Calculations on ZrSiC2 (P63mc, hexagonal) (under biaxial strain of +1.2% in the (0001) plane) with DFT (PBEsol) yield a conduction-band effective mass of 0.48 m_e.
Calculations on tin cadmium selenide (SnCdSe2) (R3m, rhombohedral) with DFT (PBEsol) yield a conduction-band effective mass of 0.14 m_e.
With DFT (PBEsol), we obtain for AsGa2AlN4 (Pm, monoclinic) a conduction-band effective mass of 0.43 m_e.
Calculations on strontium lead zirconium oxide (SrPbZr2O6) (P4/mmm, tetragonal) (lattice fixed to that of SrPbTi2O6) with DFT (PBEsol) (remark: doubtful) yield a conduction-band effective mass of 0.86 m_e.
Calculations on ordered MoS1.75Se0.25 (P3m1, trigonal) (under biaxial strain of -1% in the (0001) plane) with PBE+D3(BJ) yield a conduction-band effective mass of 0.60 m_e.
With r2SCAN meta-GGA, we obtain for hexagonal lanthanum(III) oxide (under biaxial strain of -1.6% in the (0001) plane) (remark: doubtful) a conduction-band effective mass of 1.36 m_e.
Calculations on Ca2BiTaO6 (I4/m) with r2SCAN meta-GGA yield a conduction-band effective mass of 0.66 m_e.
With PW91, we obtain for scandium indium gallium oxide (Sc2InGaO6) (P-3m1, trigonal) a conduction-band effective mass of 0.29 m_e.